LuZnF5 (C2/c); PBE0, of the electrons alone, at long wavelengths; birefringence 0.017; refractive index 1.351
LiBiTe2 (#43); r²SCAN, of the electrons alone, at long wavelengths; birefringence 1.306; refractive index 4.691
Zn8Se7S (#216); r²SCANh, of the electrons alone, at long wavelengths; birefringence 0.000; refractive index 2.435
TaVO5 (#85); r²SCAN+U, of the electrons alone, at long wavelengths; birefringence 0.214; refractive index 2.245
LiWSbO6 (#146); r²SCAN, of the electrons alone, at long wavelengths; birefringence 0.037; refractive index 2.194
CsAlO2 (#10); r²SCAN0, of the electrons alone, at long wavelengths; birefringence 0.014; refractive index 1.674
Pb2In2S5 (#12); r²SCAN, of the electrons alone, at long wavelengths; birefringence 0.281; refractive index 2.969
HfZrO4 (P-4m2); r²SCAN, of the electrons alone, at long wavelengths; birefringence 0.121; refractive index 2.214